Formula	System	Theory	Remark	XPS chemical shift of Hf 4f7/2 from the substrate component [eV]
bare m-HfO₂(-111) surface	surface Hf atom (bonded to 6 O, and to O of the adsorbate; 1.4 Å below the adsorbate-free surface's top heavy atom; one of 2 alike) beside reacted CF3COOH (split into C2F3O2 (on Hf) and H (on O)), coverage 0.76 per nm²	PBEsol ΔSCF on r²SCAN+rVV10 geometries	its lab check passed, but had no case like this; other products may be lower; less sure for a transition metal in a compound	0.02